Computed values

- orthorhombic hafnium(IV) oxide (Pca2₁), Zr atom occupying a Hf lattice site next to a missing O atom, charge -1, spin 1/2, on the O site with 4 Hf at a mean 2.18 Å, about C1 symmetry, nucleus: Hf with 7 O at 2.04 to 2.22 Å, 3.93 Å from the atom with the most spin: PBEsol on HSE06 geometries (remark: hardly checked against measurements for such a metal; the electron may be partly the host's own; the orbital term is left out, and may be large; the isotropic part lacks core polarization) isotropic hyperfine coupling constant of ¹⁷⁷Hf 8.28 MHz, ¹⁷⁷Hf dipolar HFC A_dip (A∥ = A_iso + 2A_dip) 0.38 MHz